Simulation summary

VRuRh$_{3}$Ir in Amm2
functional: r²SCAN
spectral width of the hyperbolic region: 0.00 eV
C*: 0.0
lightness in CIE L*a*b* colour space: 89
a*: 0.00
b* component in CIE L*a*b* color space: 0.0
lowest principal plasma energy: 4.83 eV

MgNiF6 in R-3
functional: r²SCAN
ΔE$_{f}$: -2.5 eV per atom

Cu$_{11}$CoIn$_{4}$S$_{16}$ in P$\bar{4}$m2, compare: mixture
functional: PBEsol against the same mixture relaxed again
PBEsol energy relative to the mixture of competing phases: 32 meV per atom

YScZr$_{2}$N$_{4}$ in P4/mmm
functional: r²SCAN
average volume per atom: 12 Å³/atom

ClO$_{3}$F (0001) in R3m
functional: r²SCAN+rVV10
γ$_{surf}$: 0.1 J/m^2

CrTiVO$_{6}$ in P4$_{2}$nm
functional: r²SCAN+U
average volume per atom: 10 Å³/atom

CaIn2SbAs in P-3m1, (10-10) surface
functional: r²SCAN+rVV10
γ$_{surf}$: 0.7 J/m^2

Nb$_{2}$MoSe in P4/nmm, spin-orbit: if heavy
functional: r²SCAN
ω$_{log}$ (r2SCAN, with any SOC correction): 17.2 meV
clean-limit London penetration depth (r2SCAN, with any spin-orbit correction): 73 nm
intrinsic coherence length ξ$_{0}$ (r²SCAN, SOC-corrected where applicable): 28 nm
relative spread of the superconducting gap over the Fermi surface (r2SCAN, with any SOC correction): 54 %
electron–phonon coupling constant times mean square phonon energy (r2SCAN, including any spin–orbit correction): 336 meV²

Ga$_{4}$Hf$_{4}$N$_{4}$S$_{3}$ in P$\bar{3}$m1
functional: r²SCAN+rVV10
average volume per atom: 16 Å³/atom

Sc$_{4}$NbN$_{5}$ in I4/m
functional: r²SCAN, for the best-conducting or the mean polarisation
energy of the first plasmon for the polarisation of highest conductivity or averaged over polarisations: 1.97 eV

Cu2TaNb3O11 in C2/c
functional: r²SCAN+U
ΔE$_{f}$: -2.6 eV per atom

SnGe2O6 in P-31m
functional: r²SCAN
magnetic moment per atom: 0.0 μ_B/atom

tetragonal CuBeAuSiTe4 in I-4, No. 82, temperature: 600, bands: hse06, carriers: electrons, doping: 19
functional: strained cells' levels (r²SCAN, without spin-orbit coupling)
deformation potential constant E$_{1}$ for electrons: 3.9 eV

CuGaSi2As4 in I-42m, (102) surface
functional: r²SCAN
γ$_{surf}$: 0.7 J/m^2

NaN$_{3}$ in Pa$\bar{3}$
functional: r²SCAN
r²SCAN fraction of the positive part of CTE(300 K) compensated by modes with γ$_{i}$ < 0: 0.00 %
Eα² at 300 K (Young's modulus E, mean linear CTE α from r2SCAN): 55.6 J/(m³ K²)

Fe$_{5}$O$_{6}$ in P2$_{1}$/c
functional: r²SCAN+U with independent particles and r²SCAN+U's gap, at long wavelengths
Δn(ω→0) in the IPA: 0.287
static refractive index in the independent-particle approximation: 2.52

PaRe$_{2}$Ge in Fm$\bar{3}$m
functional: r²SCAN, intrinsic part, bands filled at 300 K
spin Hall conductivity (r2SCAN): 10 ħ/e S/cm
SHC for spin along the spin-current direction (r2SCAN): 0 ħ/e S/cm

MgSiF6 in R-3
functional: r²SCAN
ρ: 3.08 g/cm³
signed distance to the hull of all other phases (positive above): -60 meV per atom
cohesive energy: 5.07 eV per atom

Ca$_{3}$Al$_{2}$Sb$_{4}$ in Pnnm
functional: HSE
calculated E$_{g}$^dir: 0.59 eV
ρ: 4.17 g/cm³
signed distance to the hull of all other phases (positive above): 11 meV per atom

Sc$_{8}$O$_{7}$ in P$\bar{3}$m1
functional: r²SCAN
average volume per atom: 12 Å³/atom

Rb$_{4}$Hg$_{3}$Zn$_{3}$Ge$_{2}$Se$_{12}$ in C2/c
functional: HSE
calculated E$_{g}$^dir: 1.82 eV

ZnAl$_{2}$Te$_{4}$ in I$\bar{4}$
functional: r²SCAN
average volume per atom: 31 Å³/atom

CuGaWMo$_{2}$O$_{8}$ in Cmc2$_{1}$
functional: r²SCAN
average volume per atom: 11 Å³/atom

VO(BO$_{3}$) in R3m
functional: r²SCAN+U
magnetic moment per atom: 0.0 μ_B/atom

CaInSn in P6$_{3}$/mmc
functional: GGA-PBEsol
ΔE$_{f}$: -0.5 eV per atom

post-perovskite NaNiF$_{3}$
functional: r²SCAN
ρ: 4.22 g/cm³
signed distance to the hull of all other phases (positive above): 14 meV per atom
cohesive energy: 4.23 eV per atom

Ni$_{2}$GeO$_{4}$ in Fd$\bar{3}$m
functional: r²SCAN+U
ρ: 6.03 g/cm³
signed distance to the hull of all other phases (positive above): -49 meV per atom

Zn$_{4}$Te$_{3}$S in Pmn2$_{1}$
functional: r²SCANh
magnetic moment per atom: 0.0 μ_B/atom

SrMg$_{3}$Cd$_{2}$ in P6/mmm
functional: r²SCAN
ΔE$_{f}$: -0.2 eV per atom

Ge$_{2}$Si$_{2}$IBr (11$\bar{2}$0) in P3m1
functional: r²SCAN+rVV10
γ$_{surf}$: 0.8 J/m^2

CaBeF$_{4}$ in I4$_{1}$/a, temperature: 300
functional: Boltzmann equation in PET-MAD, on a structure that the potential relaxed and DFT didn't
mean phonon thermal conductivity κ$_{ph}$ at 300 K from the Peierls-Boltzmann equation with a learned interatomic potential: 5.15 W/mK
maximum directional lattice thermal conductivity κ$_{lat}$ at T = 300 K (BTE with MLIP force constants): 5.86 W/mK
min. principal κ$_{L}$ (300 K, BTE, MLIP): 3.72 W/mK
max/min LTC anisotropy at 300 K (MLIP-BTE): 1.58
isotopically pure mean κ$_{L}$ at 300 K (MLIP, BTE): 5.16 W/mK
MLIP-BTE average phonon linewidth normalized by frequency at 300 K: 2.14 %

Te$_{7}$S$_{2}$ in P$\bar{3}$m1
functional: HSE
calculated band gap E$_{g}$: 0.0 eV